CsMnI3 (P6_3/mmc, no. 194), (0001) in-plane biaxial strain of -3.6%
functional: DFT-r2SCAN
net moment: 0.00 μB per atom

ilmenite-type CoSnO3, at the lattice parameters of MnSnO3
functional: DFT-PBEsol
net moment: 0.00 μB per atom

PbMnS3 (P6_3mc, no. 186)
functional: DFT-HSE06
net moment: 0.60 μB per atom

cubic CaRuO3, at the lattice parameters of SrRuO3
functional: revTPSS
net moment: 0.42 μB per atom